{"compound": "Zr at the Σ7 (111) twist grain boundary in fcc Cu", "system": "one solute atom per 1.16 nm²", "method": "RPBE", "remark": "only its sign in r2SCAN was checked against measurements", "Rice-Wang strengthening energy per solute atom (positive = strengthening, negative = embrittling), solute in its most stable site on either fracture surface [eV]": 0.46}
{"compound": "substitutional Cu on the Sc site at the Al3Sc(111)/Ru(0001) coincidence interface", "system": "areal solute density 1/0.87 nm⁻², commensurate 3:13 surface cells, θ = 16.1°, ε(Ru) = 2.7%, 2.7%", "method": "RPBE", "remark": "the same calculation in r2SCAN missed its lab check; an idealized interface, with no sites tried inside the Ru; the conductor would break within itself first", "Rice-Wang strengthening energy per solute atom (positive = strengthening, negative = embrittling), solute remaining on the Al3Sc surface [eV]": 0.93}
{"compound": "Hf segregated at the Σ3 (112)[1-10] symmetric tilt grain boundary in fcc Rh", "system": "one solute per 0.71 nm² of boundary area", "method": "GGA-PBEsol", "remark": "only its sign in r2SCAN was checked against measurements", "Δ(2γ_int) per solute atom in the Rice-Wang model, solute in the as-cleaved position (negative = embrittling) [eV]": 0.00}
{"compound": "Ru substituting for Si at the coincidence interface of C54 TiSi2(001) with Si-terminated 3C-SiC(111)", "system": "one solute atom per 0.59 nm², matched at 3:7 surface cells, rotated by 10.7°, SiC strained by 1.6% and 1%, with a the shortest axis and c the longest", "method": "RPBE", "remark": "the same calculation in r2SCAN missed its lab check; an idealized interface, with no sites tried inside the SiC; may depend strongly on the coverage; includes a transfer of charge that parted faces wouldn't have", "Rice-Wang strengthening energy per solute atom (positive = strengthening, negative = embrittling), solute remaining on the SiC surface [eV]": 2.42}
{"compound": "interfacial V in the Cu(111)/Ta-TaN(0001) coincidence interface (Ta-terminated TaN, WC structure type)", "system": "1 solute per 0.66 nm², 4:3 surface unit cell match, twist angle 30°, TaN strain -0.6% and -0.6%", "method": "RPBE", "remark": "the same calculation in r2SCAN missed its lab check; an idealized interface, with no sites tried inside the TaN; the conductor would break within itself first", "solute-induced change in the work of separation per solute atom in the Rice-Wang model, solute on the Cu side after fracture (negative = embrittling) [eV]": 0.50}
{"compound": "interfacial Zr in the Mo(110)/Ta-TaN(0001) coincidence interface (Ta-terminated TaN, WC structure type)", "system": "1 solute per 1.05 nm², 15:14 surface unit cell match, twist angle 0.4°, TaN strain 1.4% and -0.7%", "method": "r2SCAN meta-GGA", "remark": "this method missed its lab check; an idealized interface, with no sites tried inside the TaN; the host has moments that may be an artifact", "solute-induced change in the work of separation per solute atom in the Rice-Wang model, solute on the Mo side after fracture (negative = embrittling) [eV]": -1.13, "ΔW_sep (solute on the Mo fracture surface) [J m⁻²]": -0.17}
{"compound": "Cu replacing Sc at the coincidence heterointerface of Al3Sc(111) and the N-terminated (0001) face of WC-prototype TaN", "system": "1 solute per 0.87 nm², 1:4 surface unit cell match, twist angle 0°, TaN strain -1.6% and -1.6%", "method": "RPBE", "remark": "the same calculation in r2SCAN missed its lab check; an idealized interface, with no sites tried inside the TaN; the conductor would break within itself first; the fracture surfaces are metastable", "Rice-Wang strengthening energy per solute atom (positive = strengthening, negative = embrittling), solute remaining on the TaN surface [eV]": 1.13}
{"compound": "S solute at the CSL-matched Mo(110)‖Ti(0001) interface", "system": "areal solute density 1/1.05 nm⁻², commensurate 15:14 surface cells, θ = 0.4°, ε(Ti) = 1.4%, -0.6%", "method": "RPBE", "remark": "the same calculation in r2SCAN missed its lab check; an idealized interface, with no sites tried inside the Ti; the partner has distorted; a lower, rearranged form isn't counted; the host has moments that may be an artifact", "solute-induced change in the work of separation per solute atom in the Rice-Wang model, solute on the Mo side after fracture (negative = embrittling) [eV]": -1.09}
{"compound": "Ti-doped Σ9 (114)[1-10] symmetric tilt grain boundary of fcc Ir", "system": "one solute per 1.25 nm² of boundary area", "method": "GGA-PBEsol", "remark": "only its sign in r2SCAN was checked against measurements; the parted cell's thin grains changed as it relaxed", "Rice-Wang strengthening energy per solute atom (positive = strengthening, negative = embrittling), solute in its most stable site on either fracture surface [eV]": -0.12}
{"compound": "Ti_Ru substitutional defect at the Σ7 (321)[-111] symmetric tilt GB in RuAl (CsCl type)", "system": "one solute per 1.00 nm² of boundary area", "method": "GGA-PBEsol", "remark": "not checked against measurements", "Δ(2γ_int) per solute atom in the Rice-Wang model, solute in the as-cleaved position (negative = embrittling) [eV]": 0.03}
{"compound": "Zr substituting for Cu at the Σ5 (310)[001] symmetric tilt grain boundary in θ-CuAl2", "system": "one solute per 0.91 nm² of boundary area", "method": "r2SCAN meta-GGA", "remark": "not checked against measurements; a lower, rearranged form isn't counted; may depend strongly on the coverage", "Rice-Wang strengthening energy per solute atom (positive = strengthening, negative = embrittling), solute in its most stable site on either fracture surface [eV]": -0.23, "ΔW_sep per unit area with the solute on its preferred fracture surface, at the most stable site [J m⁻²]": -0.04, "fracture-surface segregation energy, lowest over the sites of both surfaces, relative to substitutional solute in bulk CuAl2 (negative = attractive) [eV]": -1.64}
{"compound": "grain-boundary Al in bcc W, S3 (111)[1-10] symmetric tilt boundary", "system": "one solute per 0.70 nm² of boundary area", "method": "r2SCAN meta-GGA", "remark": "only its sign was checked against measurements", "Δ(2γ_int) per solute atom in the Rice-Wang model, solute in the as-cleaved position (negative = embrittling) [eV]": -0.98, "change in the Griffith work of interfacial separation due to the solute (solute left at the site where cleavage finds it) [J m⁻²]": -0.23}
{"compound": "Ge dopant at the coincidence-site-lattice interface between Cu(111) and two stacked graphene sheets", "system": "a single solute atom per 0.66 nm², 12:13 in-plane cell ratio, misoriented by 16.1°, graphene strained -1.5%/-1.5%", "method": "rev-vdW-DF2", "remark": "the same calculation in r2SCAN missed its lab check; an idealized interface, with no sites tried inside the graphene", "solute-induced change in the work of separation per solute atom in the Rice-Wang model, solute on the Cu side after fracture (negative = embrittling) [eV]": -0.06}
{"compound": "Ni solute at the CSL-matched Cu(111)‖Ti(0001) interface", "system": "areal solute density 1/0.66 nm⁻², commensurate 4:3 surface cells, θ = 30°, ε(Ti) = -0.6%, -0.6%", "method": "RPBE", "remark": "the same calculation in r2SCAN missed its lab check; an idealized interface, with no sites tried inside the Ti; the conductor would break within itself first", "solute-induced change in the work of separation per solute atom in the Rice-Wang model, solute on the Cu side after fracture (negative = embrittling) [eV]": 0.30}
{"compound": "Cu substituting for W at the coincidence interface of tetragonal WSi2(110) with Si-terminated 3C-SiC(111)", "system": "one solute atom per 0.71 nm², matched at 4:9 surface cells, rotated by 0.2°, SiC strained by -1.7% and -2.5%", "method": "GGA-PBEsol", "remark": "the same calculation in r2SCAN missed its lab check; an idealized interface, with no sites tried inside the SiC", "Rice-Wang strengthening energy per solute atom (positive = strengthening, negative = embrittling), solute remaining on the WSi2 surface [eV]": -1.27}
{"compound": "B substituting for Si at the coincidence interface of tetragonal MoSi2(110) with TiN(001)", "system": "1 solute per 1.06 nm², 6:12 surface unit cell match, twist angle 1.7°, TiN strain 2.7% and -3.8%", "method": "r2SCAN meta-GGA", "remark": "this method missed its lab check; an idealized interface, with no sites tried inside the TiN", "Rice-Wang strengthening energy per solute atom (positive = strengthening, negative = embrittling), solute remaining on the TiN surface [eV]": 2.10, "change in Griffith work of interfacial separation due to the solute, per unit area, solute on the TiN free surface after cleavage [J m⁻²]": 0.32}